First-principles data

NbVCO(11-20) (R3m, No. 160), 6.1 Å film | DFT-PBEsol | surface energy 2.61 J/m²
In3NP2 (P3m1), (11-20) surface, 5.9 Å film | PET-OMat-S (machine-learned potential) | surface energy 0.56 J/m²
MgHg2S2Se(11-20) (P3m1, No. 156), 4.3 Å film | MACE-MPA-0 (machine-learned potential) | surface energy 0.13 J/m²
InGa2AlSb4(11-20) (P3m1, No. 156), 6.6 Å film | DFT (LDA) (remark: doubtful: it includes the strain energy of another functional's geometry) | surface energy 0.56 J/m²
Ge2SbAuTe5(11-20) (P3m1, No. 156), 8.6 Å film | DFT-PBE | surface energy 0.18 J/m²
MgAg2 (Immm), (001) surface, 8.8 Å film | DFT-PBE (remark: doubtful: it includes the strain energy of another functional's geometry) | surface energy 0.95 J/m²
CdInAlO4(11-20) (R3m, No. 160), 8.3 Å film | BLYP (remark: doubtful: it includes the strain energy of another functional's geometry) | surface energy 0.56 J/m²
SnSi3C4(11-20) (R3m, No. 160), 4.8 Å film | PET-OMAD-S (machine-learned potential) | surface energy 2.35 J/m²
TlI (Fm-3m), (110) surface, 10.1 Å film | DFT (LDA) (remark: doubtful: it includes the strain energy of another functional's geometry) | surface energy 0.25 J/m²
Y2AlSi2(100) (Immm, No. 71), 8.1 Å film | PW91 (remark: doubtful: it includes the strain energy of another functional's geometry) | surface energy 1.37 J/m²
rocksalt lead monoselenide(110) (Fm-3m, No. 225), 11.0 Å film | RPBE (remark: doubtful: it includes the strain energy of another functional's geometry) | surface energy 0.30 J/m²
TaNbO5(100) (Pmn21, No. 31), 7.6 Å film | DFT-PBEsol (remark: doubtful: it includes the strain energy of another functional's geometry) | surface energy 0.71 J/m²
LiGaS2 (lithium gallium disulfide) (R3m, No. 160), (11-20) facet, 5.4 Å film | MACE-MPA-0 (machine-learned potential) | surface energy 0.26 J/m²
rocksalt zirconium(III) nitride(001), 11.4 Å film | MACE-MPA-0 (machine-learned potential) | surface energy 1.40 J/m²
Ru2CoAl3 (Cmmm), (100) surface, 4.1 Å film | DFT-r2SCAN | surface energy 2.58 J/m²
FeTi2S4(001) (C2/m, No. 12), 10.1 Å film | MACE-MPA-0 (machine-learned potential) | surface energy 1.28 J/m²
WP (tungsten monophosphide) (P-6m2, No. 187), (11-20) facet, 9.6 Å film | PET-MAD-S 1.6 (machine-learned potential) | surface energy 2.40 J/m²
B20 nickel monosilicide(001), 4.5 Å film | DFT (LDA) (remark: doubtful: it includes the strain energy of another functional's geometry) | surface energy 1.47 J/m²
LaIrGe3(100) (I4mm, No. 107), 4.5 Å film | PET-OMat-S (machine-learned potential) | surface energy 0.93 J/m²
TaGe2 (tantalum digermanide) (P6222, No. 180), (0001) facet, 9.0 Å film | PET-OMAD-S (machine-learned potential) | surface energy 1.73 J/m²
Mn3Ir(10-10) (P63/mmc, No. 194), 13.3 Å film | PET-OMat-S (machine-learned potential) | surface energy 2.73 J/m²
TaNbC2(110) (P4/mmm, No. 123), 6.7 Å film | PET-OMat-S (machine-learned potential) | surface energy 1.20 J/m²
CaNiZnP2(100) (I-4m2, No. 119), 7.7 Å film | PET-OMat-S (machine-learned potential) | surface energy 0.70 J/m²
bcc Fe (Im-3m), (001) surface, 9.8 Å film | DFT-PBEsol | surface energy 3.01 J/m²; vs measured: Fe (Im-3m): mean surface energy 2.1 J/m² (generally measured just below the melting point)
NaBaBi (P-62m), (10-10) surface, 14.8 Å film | PBE+D3(BJ) (remark: doubtful: it includes the strain energy of another functional's geometry) | surface energy 0.68 J/m²
ZrTiSi4(010) (Pmmn, No. 59), 3.6 Å film | DFT-r2SCAN (remark: doubtful: it includes the strain energy of another functional's geometry) | surface energy 1.60 J/m²
LiYAlSi2(100) (Imm2, No. 44), 4.0 Å film | PET-OMat-S (machine-learned potential) | surface energy 0.88 J/m²
D0a Cu3Al(100), 6.4 Å film | DFT (LDA) (remark: doubtful: it includes the strain energy of another functional's geometry) | surface energy 1.74 J/m²
chalcopyrite AGS(110), 12.0 Å film | rSCAN (remark: doubtful: it includes the strain energy of another functional's geometry) | surface energy 0.46 J/m²
AuAg(11-20) (P-6m2, No. 187), 4.4 Å film | MACE-MPA-0 (machine-learned potential) | surface energy 0.85 J/m²
YSeH(11-20) (P-6m2, No. 187), 7.6 Å film | PET-MAD-S 1.6 (machine-learned potential) | surface energy 1.03 J/m²
Zr2Au (I4/mmm), (100) surface, 6.6 Å film | rev-vdW-DF2 (remark: doubtful: it includes the strain energy of another functional's geometry) | surface energy 1.88 J/m²